Calculated properties

According to PET-MAD-S 1.6 (machine-learned potential), the (010) cotunnite-type CaF2 surface (slab thickness = 3.6 Å) has a surface energy of 0.46 J/m^2. Experimentally, CaF2 (phase not stated) has a surface energy of 0.45 J/m² (78 K). At the PBE+D3(BJ) level, the (110) NaLiSiH6 surface [F-43m, #216] (slab thickness = 7.5 Å) (remark: doubtful: it includes the strain energy of another functional's geometry) shows a surface energy of 0.54 J/m^2.